Simulation summary

r2SCAN gives YbAu3Ga7 in R-3c a reflectance (450 nm) of 67 %, a reflectance (550 nm) of 67 %, a reflectance (633 nm) of 68 % and a reflectance (650 nm) of 67 %.

r2SCAN+rVV10 predicts that Tl<sub>3</sub>I<sub>2</sub>Br in Immm has a mean Bader charge (Tl) of 0.62 e, a mean Bader charge (I) of -0.59 e and a mean Bader charge (Br) of -0.68 e.